Simulation summary

amorphous SiO2 with a surface OH density of 4.1 nm⁻², band of the antisymmetric Si-O stretch of O bonded to C and Si (mixed with the O-C stretch of CH3 bonded to O; one mode per cell) at the reacting site after the step O-H* + SiPh(OMe)3 → O-SiPh(OMe)2* + MeOH, cell area 1.5 nm² by PBEsol (remark: not checked against measurements; one small patch, and a learned potential made the glass; the product may have lower forms; rough, from few k-points) => IIR per cell (in-plane, x + y) 180 km/mol